DFT-PBE gives Sn₂NiCo (No. 123) a formation energy of 0.1 eV/atom.
DFT (LDA) predicts that ZrP₂ (zirconium diphosphide) (No. 62) (-0.5% uniaxial strain along [010]) (remark: doubtful: the average over energy may be far from the value at the Fermi level itself, and can even change the other way) has a density of states within about 0.4 eV of the Fermi level of 0.179 states/eV per atom.
DFT-PBEsol gives NbTaScLuO₈ (No. 3) (+3% biaxial strain in the (010) plane) a volume of 12 Å³/atom.
DFT (r2SCAN) gives Cd4Se2STe (Pmm2) (-1.5% uniaxial strain along [100]) a longest distance from Se to its first shell of neighbours of 2.673 Å and a mean transverse strain of 0.531 %.
DFT-PBE gives RuVO₄ (No. 65) (-1% biaxial strain in the (001) plane) a lattice constant a of 6.513 Å, a lattice constant b of 6.607 Å, a lattice constant c of 2.826 Å, a density of 5.898 g/cm³, a mean distance to the nearest neighbour of 1.912 Å and a shortest distance from V to its first shell of neighbours of 1.894 Å.
DFT (r2SCAN) gives SrZn2Ge2 (I4/mmm) (-1% biaxial strain in the (001) plane) a volume of 20 Å³/atom.
DFT (r2SCAN) predicts that Lu₂Y₂La₂O₉ (No. 156) has an electron effective mass of 1.95 m_e.
MACE-MPA-0 (machine-learned potential) gives AgAlC2O6 (R-3) an elastic constant C44 of 17.66 GPa, a Poisson's ratio (Hill average) of 0.315, a longitudinal speed of sound in a polycrystal of 5.815 km/s, a transverse speed of sound in a polycrystal of 3.020 km/s and an elastic Debye temperature of 455.6 K.